Simulation summary

Nb2RuB2 (P4/mnc) / r2SCAN with the coupling to phonons / γ (r2SCAN): 9.38 mJ/(mol K²)